r²SCAN with the gap of HSE06, with independent particles run on trigonal CaGe4O9 [P321] finished: largest principal value of the long-wavelength refractive index n_∞ = 1.78, Wemple–DiDomenico oscillator energy = 11.2 eV
r²SCAN+rVV10 run on tetragonal Mg2SeS [P-4m2] finished: magnetic moment per atom = 0.00 μB per atom